Computed values

DFT (LDA) run on IrPdPtAgO6 in R3 (remark: doubtful: it includes the strain energy of another functional's geometry) finished: ΔE_mix vs. R3 IrPt2AgO6 and R3 IrPd2AgO6 = 8.406 meV/atom